First-principles data

According to r²SCAN, Y8CO4N3 in No. 166 has a unscreened plasma energy of free electrons of 5.27 eV, a least unscreened plasma energy over polarisations of 5.09 eV, a lowest plasmon of 2.12 eV, a width of clear window above plasmon of 0.23 eV, a plasmonic quality −ε1/ε2 at 633 nm of 1.6 and a sunlight absorbed by an opaque piece of 40 %.
According to r²SCAN, Nb7Pt in R-3m has a unscreened plasma energy of free electrons of 5.21 eV, a least unscreened plasma energy over polarisations of 5.09 eV, a lowest plasmon of 11.60 eV, a plasmonic quality −ε1/ε2 at 633 nm of 0.39, a sunlight absorbed by an opaque piece of 31 % and a daylight through a 10 nm film of 16 %.
According to r²SCAN, Sc4GaPSe2 in P2/m has a unscreened plasma energy of free electrons of 2.60 eV, a least unscreened plasma energy over polarisations of 2.41 eV, a lowest plasmon of 17.64 eV, a sunlight absorbed by an opaque piece of 56 %, a daylight through a 10 nm film of 41 % and a width of hyperbolic range of 0.00 eV.
According to r2SCAN+rVV10, La4SiTe2Se in No. 10 has a unscreened plasma energy of free electrons of 3.21 eV, a least unscreened plasma energy over polarisations of 2.82 eV, a lowest plasmon of 1.22 eV, a width of clear window above plasmon of 0.00 eV, a sunlight absorbed by an opaque piece of 64 % and a daylight through a 10 nm film of 56 %.